Computed values

formula  case  method  remark  log10 of the binding constant at 25 °C
the aqueous equilibrium [Sn(H2O)5]²⁺ + C6H5O7³⁻ ⇌ [Sn(C6H5O7)(H2O)]⁻ + 4 H2O  ligand, in any protonation state: citrate  r2SCAN-D4/SMD//B3LYP-D4 with 12 explicit outer waters  the same calculation in ωB97M-V/SMD missed its lab check; the method's mean absolute error on like measurements is 1.9 log units  11.6